First-principles data

## trigonal ordered GaTe0.5Se0.5 (space group P-3m1), nanosheet, 1-layer-thick film
HSE06@PBE results
remark: doubtful
CBM depth below vacuum: 3.88 eV

## TiMoS2Te2 (space group P-6m2)
PBE+D3(BJ) results
bulk modulus: 54 GPa

## hexagonal niobium molybdenum selenide (NbMoSe4) (space group P-6m2), neutral niobium-on-molybdenum antisite defect, cell size N_atoms = 24
PBE+D3(BJ) results
remark: doubtful
density of electronic states g(E) within roughly 0.4 eV on either side of the Fermi level: 0.530 states/eV per atom

## In3Ga3Se2STe3, sheet
PET-OMAD-S (machine-learned potential) results
in-plane ⟨Y_2D⟩: 45.25 N/m

## rhombohedral Ag-In compound Ag2In (space group R3m), (11-20) surface plane, 6.1 Å thick
DFT-PBE results
vacuum work function: 4.07 eV

## orthorhombic zirconium vanadium phosphide (ZrVP) (space group Pnma), (100) surface plane, 9.8 Å thick
PET-MAD-S 1.6 (machine-learned potential) results
surface energy: 2.48 J m-2

## BaSrBi (space group Imm2)
DFT-PBEsol results
bulk modulus: 26 GPa

## γ′-Ni3Al (space group Pm-3m), (111) surface, 6.1 Å film
DFT-PBEsol results
density of electronic states g(E) within roughly 0.2 eV on either side of the Fermi level: 1.033 states/eV per atom
spin polarisation of the electronic states near the Fermi level: -43.05 %
largest single-site spin moment (m_max): 0.312 Bohr magnetons